Compound	Space group	System	Method	Remark	Result
Ta2N	P-3m1	randomly placed Ru atoms on Ta sites, 3.0 per 100 lattice sites, or 5% of the Ta sites, atoms at rest, averaged over directions	LDA + Kubo-Greenwood on PBEsol geometries	-	residual electrical resistivity 56.7 μΩ-cm; specific residual resistivity of the defects ρ0/c 19 μΩ cm per % of sites
m-hafnium oxide	-	(Si_Hf + C_O) complex, oxygen site having 4 hafnium neighbours, mean distance 2.20 Å, excess of spin-up over spin-down worth 0 μB at charge +2 and 1 μB at charge +1, charge +2 relaxed to a metastable form	HSE06	it has rearranged away from the named sites; one charge is never the lowest (negative U)	E(+2/+1) - E_VBM 2.40 eV; E_CBM - E(+2/+1) 3.32 eV
a single Ti adatom on Rh(100)	-	-	PBEsol	the same calculation in r2SCAN+rVV10 missed its lab check on barriers	lowest hopping diffusion barrier 0.726 eV; activation energy for adatom exchange with a surface atom 1.359 eV
amorphous ternary oxide containing gallium and zinc in a mole ratio of 1 to 1	-	O atom (bonded to 2 Ga and 1 Zn; 3.48 Å from the defect) at interstitial H (charge -1; as a hydroxyl; nearest metals Zn at 2.4 Å, Ga at 2.5 Å, Ga at 2.6 Å, Zn at 2.6 Å and Ga at 2.9 Å)	LAK on r2SCAN geometries	such values missed their lab check; a learned potential made the glass; metals trap two of the electrons	¹⁷O quadrupolar coupling constant C_Q 4.95 MHz
carbon	Fd-3m	(S_C + B_C) complex, lowest-energy structure taken separately for each charge	DD-r2SCAN	-	E(+1/0) - E_VBM 3.89 eV; ∂(ε(+1/0) − E_VBM)/∂P 4 meV/GPa; pressure coefficient of the (+1/0) transition level relative to the conduction band, as depth below the CBM 2 meV/GPa
amorphous In-Ga-Zn-O (In:Ga:Zn = 1:4:1)	-	O atom (bonded to 2 In, 1 Ga and 1 Zn; 3.29 Å from the defect) at interstitial H (charge -1; as a hydroxyl; nearest metals Ga at 2.4 Å, Ga at 2.5 Å, Ga at 2.6 Å, Ga at 3.0 Å and In at 3.1 Å)	r2SCAN	such values missed their lab check; a learned potential made the glass; metals trap two of the electrons, and in HSE06 such forms are almost never as stable as charge +1; the sign means little, as η is near 1	¹⁷O quadrupolar coupling constant C_Q -1.91 MHz; asymmetry parameter η of the electric field gradient tensor 0.93
excess Ru atom in non-crystalline Ge2As3Se5	-	mean over the most stable site of each cell	PBEsol on r2SCAN geometries	not checked against measurements; a learned potential made the glass; the guest binds to a flaw of the glass in some cells	E(+1/0) - E_VBM 0.07 eV
reaction RuCp2* → Ru(cyclo[CCHCHCHCH])(Cp)* + H* on Ru(0001) precovered with 7.5 CO per nm²	-	supercell area of 1.59 nm²	optB88-vdW//rev-vdW-DF2	the same calculation in rev-vdW-DF2 missed its lab check on clean surfaces' barriers	barrier height from the adsorbed reactant to the transition state 0.48 eV; coverage-induced shift of the transition-state energy from its clean-surface value, both relative to the gas phase -0.18 eV
bare InP (110) surface	-	reaction PH2C(CH3)3(g) → PHC(CH3)3* + H* (dissociative adsorption; PHC(CH3)3 goes to the In atom and H to the P atom) at two top atoms that face each other across a trough (bare In and bare P), cell area 1.47 nm²	HSE06-D3(BJ)//r2SCAN+rVV10	not checked against measurements	reactant adsorption energy (negative if bound) -1.34 eV; reaction energy ΔEr with respect to the isolated reactants -0.78 eV
amorphous In-Ga oxide (In:Ga = 1:2)	-	O atom (neighbours Ga at 1.82 Å (which has 4 O), In at 2.13 Å (5 O), In at 2.15 Å (6 O)), defect-free, quenched sample 2, 1 eV broadening, energy scale calibrated to ZnO's measured peak	r2SCAN with a full core hole	not checked against measurements; a learned potential made the glass	cross section at the 1st of 3 maxima in the O K-edge NEXAFS spectrum 1.31 Mb; O K-edge absorption cross section at the 2nd of 3 peaks 0.85 Mb; O K-edge absorption cross section at the 3rd of 3 peaks 0.43 Mb
Cr_Mo–H_ad complex in free-standing monolayer 2H-MoSe2	-	-	r2SCAN+rVV10+SOC	the same atoms are lower as another defect; such values missed their lab check	E(+1/0) - E_VBM -0.07 eV; E_CBM - E(+1/0) 1.53 eV; Fermi-level position of the +1/0 charge-state transition, with the vacuum level as zero -5.55 eV; E(0/-1) - E_VBM 1.25 eV; E_CBM - E(0/-1) 0.21 eV; Fermi-level position of the 0/-1 charge-state transition, with the vacuum level as zero -4.23 eV
cleavage of the Sc–O bond by aqueous F⁻ in the ScF2(H2O)-OSc(OH)2(H2O) cluster model of Sc2O3	-	3 additional explicit waters, etchant concentration 1 mol/L, via initial coordination of the entering group to the metal	PBE0-D3(BJ)/SMD//B3LYP-D4	this method missed its lab check; the metal has fewer neighbors than in many solids, so may react far more easily than its film; the metal may hold too few waters; ωB97M-V's barriers on metals are below measured ones; forms with a further bridge, which can be much lower, were left out	log10(k_Eyring/s⁻¹) per bond at 25 °C with 1 mol/L etchant 5.2
initially unpassivated cubic TaN(100) with oxygen adsorbed to an areal density of 5.2 atoms/nm²	-	0.77 nm² supercell	r2SCAN+rVV10	a rebuilt layer, which a real surface needn't reach; the starting surface has a lower form	mean net atomic charge (Bader) of added O with 2 Ta neighbors -1.17 e; mean length of the O-Ta bonds formed by added O with Ta coordination number 2 1.909 Å
bilayer of GaSe-type Ga2SSe (S-Ga-Ga-Se from the bottom) on SnS2 in AbC BaaB stacking	-	sites labeled bottom to top, uppercase for anions and lowercase for cations, strained to the same lattice parameter	LDA	not checked against measurements	energy relative to AbC AccA stacking 3.54 meV per unit cell; interlayer gap Δz between the interfacial atomic planes 2.898 Å; electrostatic potential step Δφ across the slab (vacuum above minus below) 227.2 mV; interlayer shear frequency ωS in the rigid-layer model 18.2 1/cm; rigid-layer LBM frequency 29.5 1/cm
IrAl	Pm-3m	Ta migration by the vacancy mechanism, on Ir's site, paired with a vacancy of Ir	PBEsol on r2SCAN geometries	not checked against measurements	solute–vacancy binding enthalpy at 0 K (positive when the pair is bound) 0.02 eV
α-quartz germanium dioxide	P3_121	(F_O + F_O) complex, charge -1, spin 1/2, about C1 symmetry, nucleus: Ge with 2 O at 1.82 Å, 1 F at 1.83 Å and 1 Ge at 2.67 Å, with the most spin	PBEsol on HSE06 geometries	this charge is never the stable one; the isotropic part lacks core polarization	isotropic ⁷³Ge hyperfine constant -581 MHz; ⁷³Ge axial hyperfine parameter b (defined by A∥ = a + 2b) -7.30 MHz
wurtzite gallium nitride	P6_3mc	(N_i + Fe_Ga) complex, charge +1, spin 5/2, about C1 symmetry, nucleus: Ga with 4 N at 1.93 to 1.96 Å, 3.17 Å from the atom with the most spin	DD-PBE0 on HSE06 geometries	a state with opposed spins is lower; not HSE06's ground state; the isotropic part lacks core polarization	isotropic hyperfine parameter a(⁶⁹Ga) 6.71 MHz; ⁶⁹Ga anisotropic hyperfine parameter b (A∥ = a + 2b) 0.99 MHz
ordered Ga0.875Al0.125As	F-43m	Co_Ga, alloy with ordered site occupancy, 4a crystallographic site with 4 adjacent arsenic atoms, 2.46 Å away on average	HSE06	-	shortest Co–As bond length, q = 0 2.41 Å; distance of the Co atom from the lattice site, charge 0 0.02 Å; shortest Co–As bond length, q = -1 2.41 Å; distance of the Co atom from the lattice site, charge -1 0.03 Å
niobium diboride	P6/mmm	vanadium atom occupying a niobium lattice site	r2SCAN	-	q_Bader(V) 1.28 e; local magnetic moment on V 1.15 Bohr magnetons; Ω_rel -3.0 Å^3; shortest vanadium-boron distance 2.41 Å; shortest vanadium-niobium distance 3.10 Å
reaction Ni(CO)4* → Ni(CO)3* + CO* on the Al/Ni termination of NiAl(110) precovered by CH3 at 5.3 per nm²	-	supercell area of 0.94 nm²	rev-vdW-DF2	this method missed its lab check on clean surfaces' barriers; any barrier to entering the layer is left out	saddle-point energy with respect to the gaseous reactant -1.48 eV
(Zn, Ti) co-doped layered hexagonal GaN with 8.33% Zn and 8.33% Ti on the cation sites, layers held flat	-	εxx = εyy = 0% referred to the wurtzite phase's (0001) plane, one SQS realization, Ga40Zn4Ti4N48	PBEsol	not checked against measurements	unit-cell edge length a 3.199 Å; cell parameter c 4.970 Å
gaseous ZrCl4(NCMe)⁻	-	doublet, rearranged, anion of: (acetonitrile)tetrachlorozirconium	ωB97X-D3(BJ)	-	ZPVE 1.395 eV
hydroxylated monoclinic ZrO2 (-111) facet with 4.5 μ-OH groups per nm²	-	surface Zr atom (bonded to 7 O, and to F of the adsorbate; 1.5 Å below the adsorbate-free surface's top heavy atom) beside intact adsorbed HF, adsorbate coverage of 0.75 per nm²	PBEsol ΔSCF on r2SCAN+rVV10 geometries	its lab check passed, but had no case like this; at best metastable, as a reacted form is lower; less sure for a transition metal in a compound	ΔBE(Zr 3d5/2) vs. the substrate peak 0.36 eV
F-43m GaSb with [C_Ga] = 1.1×10²¹ cm⁻³ (6.25% of Ga sites)	-	non-SOC calculation, ordered array of charge-neutral dopants, undoped r2SCAN+rVV10 cell parameters	HSE06 on r2SCAN geometries	not checked against measurements; its carriers are neither clearly free nor bound	calculated mean energy of the in-gap dopant band (majority spin, VBM = 0) 0.66 eV; calculated low-energy edge of the spin-majority impurity band (IB) in the forbidden gap, measured from the VB top -0.01 eV; calculated E_top − E_VBM of the majority-spin in-gap impurity band 0.79 eV; electron filling of the in-gap majority-spin dopant band 75 %; fraction of the majority-spin in-gap impurity band localized on C 13 %; proportion of the impurity-induced majority-spin gap states on the carbon atom's nearest neighbours 42 %
reaction Cu(P(CH3)3)(acac)* → Cu(acac)* + P(CH3)3* on Al-terminated θ-CuAl2(001) precovered with 5.5 CH3 per nm²	-	1.83 nm² cell, acac: acetylacetonate	harmonic transition-state theory on RPBE//rev-vdW-DF2	the surface itself rearranges; the layer rearranges into a higher form than its reference, and a lower one may exist; it may split as it lands; the saddle has no imaginary mode on a rigid slab; may be too fast, as any rise to the separated fragments isn't counted; further bonds break past the saddle; the reactant is unbound in this method, so this means little	log10 of the forward rate constant in s⁻¹ at 200 °C -10.3; log10 of the forward rate constant in s⁻¹ at 300 °C -6.5; log10 of the forward rate constant in s⁻¹ at 400 °C -3.8
antipolar orthorhombic (Pbca) Hf0.5Zr0.5O2 with Si on 6.25% of the cation sites and Ce on 6.25% of the cation sites	-	stress-free, one quasi-random Hf14Zr14Si2Ce2O64 cell	LDA	not checked against measurements	energy above the polar orthorhombic phase (Pca2_1) 12.9 meV per formula unit
hydroxylated (110) face of rutile SnO2 with 4.7 terminal OH and 4.7 bridging OH per nm²	-	reaction O-H* + Sn(iPr)(NMe2)3 → O-Sn(iPr)(NMe2)2* + HNMe2 (first ligand exchange), 1.29 nm² supercell	HSE06-D3(BJ)//r2SCAN+rVV10	r2SCAN+rVV10 missed its lab check on barriers; a barrierless path may exist; a lower path may exist; sensitive to the slab's thickness	Ea (relative to the adsorbed state) 0.08 eV; energy of the transition state above the separated reactants -1.12 eV
Si(110) surface with all other sites capped by H	-	band of the antisymmetric B-H stretch of BH2 bonded to Ge (one mode per cell) at the reacting site after the step BH3(g) → BH2* + H* (at two bonded surface atoms (bare Ge and bare Ge)), 1.3 nm² surface cell	rev-vdW-DF2	the product may have lower forms	harmonic normal-mode frequency 2622 1/cm
surface reaction Mo(PF3)6(ads) → Mo(PF3)5(ads) + PF3(ads) on Mo/N-terminated β-Mo2N(001)	-	-	rev-vdW-DF2	this method missed its lab check; a lower path, on which other bonds change too, may exist; only an estimate, as no saddle converged; further bonds break past the saddle	barrier height from the adsorbed reactant to the transition state 0.82 eV; saddle-point energy with respect to the gaseous reactant 0.24 eV
beta-Ga2O3	C2/m	Ir on Ga's site, octahedral Ga site, neutral, 1e20 defects/cm³	PBEsol (partly with r2SCAN force constants) + T-matrix and Boltzmann transport	the same calculation in r2SCAN missed its lab check	average inverse relaxation time for phonon-defect scattering at 1.5 THz (mass term only) 2.5 ns⁻¹; average inverse relaxation time for phonon-defect scattering at 2 THz (mass term only) 16 ns⁻¹; average inverse relaxation time for phonon-defect scattering at 3 THz (mass term only) 80 ns⁻¹; average inverse relaxation time for phonon-defect scattering at 4 THz (mass term only) 48 ns⁻¹; average inverse relaxation time for phonon-defect scattering at 6 THz (mass term only) 23 ns⁻¹
alpha-alumina	-	(Y_Al + Y_Al) complex, charge +2, spin 1, about C1 symmetry, nucleus: Al with 6 O at 1.83 to 1.98 Å, 1.87 Å from the atom with the most spin	PBEsol on HSE06 geometries	the isotropic part lacks core polarization	isotropic ²⁷Al HFCC -6.74 MHz; ²⁷Al anisotropic hyperfine constant b (A∥ = a + 2b) 0.24 MHz
SiH3CH3/NiSi(111) (Ni/Si termination, Cp precoverage 1.9 nm⁻²)	-	supercell area of 1.54 nm²	RPBE//rev-vdW-DF2	the same calculation in rev-vdW-DF2 missed its lab check on clean surfaces; an adsorbed state may be short-lived	adsorption energy, with more negative values meaning stronger binding 0.09 eV